* 4-cation-layer unsupported (101) slab of anatase TiO2 (space group I41/amd), 2×1 in-plane cell, uptake of 2 HCl per face per 39 Å²: r2SCAN on r2SCAN+rVV10 geometries (remark: not checked against measurements; these methods wrongly put other TiO2 phases below rutile) E_rel (refs. bulk P42/mnm rutile and free HCl, 0 K) -126.3 meV per cation, total energy of the uncleaved crystal relative to that of bulk rutile (space group P42/mnm) -42.5 meV per cation